Calculated properties

compound  symmetry  case  theory  E_vac − EF [eV]  measured
Sc3CuAl3Si2  P-62m  (30-31) surface  DFT (r2SCAN)  4.06  -
Hf6C  P-31m  (11-21) surface  DFT (r2SCAN)  3.88  -
Fe3Zn (112) surface  Cmmm, orthorhombic  -  DFT (r2SCAN)  4.74  -
Mn2PrSi2 (105) surface  I4/mmm, tetragonal  -  DFT (r2SCAN)  3.58  -
Rh2Th5 (40-1) surface  C2/c, monoclinic  -  DFT (r2SCAN)  3.02  -
GaN4Ti3 (110) surface  Pm-3m, cubic  -  DFT (r2SCAN)  3.42  -
InSc (211) surface  P4/mmm, tetragonal  -  DFT (r2SCAN)  3.73  -
Cu4Sr3Zn4 (310) surface  Immm, orthorhombic  -  DFT (r2SCAN)  2.67  -
Ti2Ni-type Mg2Pd (111) surface  -  -  DFT (r2SCAN)  3.17  -
Mn2Pd9Sc (111) surface  P4/mmm, tetragonal  -  DFT (r2SCAN)  4.42  -
Ti2CuSb3  P-4m2  (111) surface  DFT (PBEsol)  4.43  -
LaNi4Pt  Cmmm  (041) surface  DFT (r2SCAN)  3.75  -
Rh5Y4Zr (215) surface  P4/mmm, tetragonal  -  DFT (r2SCAN)  3.13  -
sigma-Ta2Al  P42/mnm  (201) surface  DFT (r2SCAN)  3.99  -
LaMg2P2 (10-13) surface  P-3m1, trigonal  -  DFT (PBEsol)  3.18  -
Cu2GaHf (10-13) surface  P63/mmc, hexagonal  -  DFT (PBEsol)  4.33  -
Ir3Ni (110) surface  I4/mmm, tetragonal  -  r2SCAN+rVV10  5.02  -
Al2O2Sc5 (010) surface  Imma, orthorhombic  -  DFT (r2SCAN)  2.98  -
Au2La5 (001) surface  C2/c, monoclinic  -  DFT (r2SCAN)  2.95  -
Nd2Rh2Pd4B  P4/mmm  (112) surface  DFT (r2SCAN)  4.04  -
CaCu5-type LaNi5  P6/mmm  (21-30) surface  DFT (r2SCAN)  3.49  LaNi5 (phase not stated): work function 3.47 eV (1200 to 1450 K, thermionic, at maximum emission current, thermionic emission)
AgO4Ru (001) surface  I41/a, tetragonal  -  DFT (r2SCAN)  5.90  -
N5Nb4 (130) surface  I4/m, tetragonal  -  DFT (r2SCAN)  3.33  -
GePd2Y (211) surface  Pnma, orthorhombic  -  DFT (r2SCAN)  4.03  -
Dy2Hg3 (10-2) surface  P21/m, monoclinic  -  DFT (r2SCAN)  3.48  -
Gd4NaS5 (130) surface  I4/m, tetragonal  -  DFT (r2SCAN)  2.29  -
B2 AlGd (211) surface  -  -  DFT (r2SCAN)  3.12  -
Cu3Pd4 (010) surface  C2/m, monoclinic  -  DFT (r2SCAN)  4.67  -
Mg4NaSn2 (211) surface  P42/mnm, tetragonal  -  DFT (r2SCAN)  3.90  -
Bi3CuNd5 (10-10) surface  P63/mcm, hexagonal  -  r2SCAN+rVV10  3.71  -
Fe8Mn (10-10) surface  R-3, rhombohedral  -  DFT (r2SCAN)  4.67  -
Cd2LaPd (113) surface  Cmcm, orthorhombic  -  r2SCAN+rVV10  3.75  -